Within r2SCAN+rVV10, the (001) surface of CuAu-I ordered InGaAs2 (P-4m2) (ending in half a plane of In over As, from the bulk band edges) is found to have an electron affinity of 4.18 eV.